DFT results

K₃SiTe₃ in C2/m, No. 12, substitutional B on the Si site, 1 out of 4; HSEsol; computed widest band gap in the vicinity of the Fermi level 1.406 eV; computed energy of the lowest unoccupied state relative to the highest occupied state 1.068 eV; total magnetic moment per cell 1 μ_B; largest local magnetic moment (spin contribution) 0.169 μ_B